Calculated properties

HSE06@PBE predicts that ZrCl4 (zirconium(IV) chloride) in P2/c has a computed E_g (direct) of 5.209 eV. DFT-LDA predicts that CGe3Si2Sn2 in R3m has a mean density of states in a window of roughly ±0.2 eV centred on E_F of 0.193 states/eV per atom.